Calculated properties

Task: estimate the ωB97X-D3(BJ) result for the transition state on the gas-phase abstraction pathway from B(CH3)3 + H to B(CH2)(CH3)2 + H2 (doublet path).
Answer: absolute value of the imaginary frequency 1415 cm^-1, Hirshfeld charge of the first reactant fragment 0.01 e and net unpaired spin population on the atoms from the first reactant 0.53

Q: What does ωB97X-V give for the activated complex through which MoCl5 and SiH2Cl2 exchange ligands in the gas phase to form MoHCl4 and SiHCl3 (doublet path)?
A: The absolute value of the imaginary frequency is 102 cm^-1, the molybdenum–silicon interatomic distance for the additional bond joining the reactants is 3.13 angstrom, the Mo-Si MBO (additional reactant–reactant bond) is 0.21, the Hirshfeld charge of the first reactant fragment is 0.03 e and the net unpaired spin population on the atoms from the first reactant is 1.01.